{"compound": "21R-silicon carbide", "system": "under uniaxial strain of -0.5% in the [0001] direction", "method": "GGA-PBEsol", "mean transverse strain ε_trans [%]": 0.049}
{"compound": "MoReSe4", "space_group": "No. 187", "method": "r²SCAN", "electronic density of states near the Fermi level (within about 0.2 eV) [states/eV per atom]": 0.541}
{"compound": "PdMnSbBi", "space_group": "No. 156", "system": "under biaxial strain of +1.5% in the (0001) plane", "method": "GGA-PBEsol", "total magnetic moment per atom [μB/atom]": 0.00}
{"compound": "Pb2SeTe", "space_group": "No. 166", "method": "MACE-MPA-0 (machine-learned potential)", "formation energy per atom [eV/atom]": -0.50}
{"compound": "ZrSi5N8", "space_group": "I-4", "system": "+1.5% biaxial strain in the (001) plane, other dimensions held", "method": "GFN1-xTB (tight binding)", "me* [m_e]": 4.60}
{"compound": "WRu4Ir", "space_group": "No. 38", "system": "under uniaxial strain of -3.6% in the [100] direction", "method": "WC", "electronic density of states near the Fermi level (within about 0.2 eV) [states/eV per atom]": 0.800}
{"compound": "TiMo2SnS8", "space_group": "No. 12", "system": "under biaxial strain of +1.6% in the (001) plane", "method": "r²SCAN", "longest S bond length in the first coordination shell [Å]": 2.615, "strain along the (001) plane normal [%]": -0.675}
{"compound": "HfVS4", "space_group": "No. 7", "method": "GGA-PBEsol", "mean first-shell distance at the S site [Å]": 2.451}
{"compound": "WO3 (tungsten(VI) oxide)", "space_group": "No. 63", "system": "under uniaxial strain of +3.6% in the [001] direction", "method": "GGA-PBE", "me* [m_e]": 0.31, "expt.": "unstrained WO3 (P21/c): electron mass = 0.9 m_e (298 K, approximate value)"}
{"compound": "Hf3W3Ti2C4", "space_group": "No. 156", "method": "SevenNet-l3i5 (machine-learned potential)", "lowest zone-center optical phonon frequency (negative if imaginary) [1/cm]": -54.00}
{"compound": "ScCrGe", "space_group": "Pnma", "method": "GGA-PBE", "total magnetic moment per atom [μB/atom]": 0.00}
{"compound": "TaNbC2", "space_group": "No. 166", "system": "under an applied pressure of 1.5 GPa", "method": "GGA-PBEsol", "remark": "without LO-TO splitting", "ω_max(Γ) [1/cm]": 679}
{"compound": "Zn4TeSe2S", "space_group": "No. 111", "method": "GGA-PBEsol", "lowest zone-center optical phonon frequency (negative if imaginary) [1/cm]": 67.74}
{"compound": "cubic cadmium selenide", "space_group": "No. 216", "system": "under biaxial strain of +2% in the (001) plane", "method": "GGA-PBE", "remark": "without LO-TO splitting", "ω_max(Γ) [1/cm]": 156, "expt.": "unstrained CdSe (zincblende, F-43m): zone-centre TO phonon = 169 cm⁻¹ (300 K)"}
{"compound": "W3MoSi8", "space_group": "No. 12", "system": "+3% (010) biaxial strain, out-of-plane dimension fixed", "method": "GGA-PBEsol", "mean nearest-neighbour (NN) spacing [Å]": 2.621, "shortest Si–neighbor distance in the first coordination shell [Å]": 2.619, "longest Si bond length in the first coordination shell [Å]": 2.712}
{"compound": "LuAgV4O12", "space_group": "No. 2", "system": "under biaxial strain of +1% in the (001) plane", "method": "PBE0", "calculated Eg^dir [eV]": 3.592}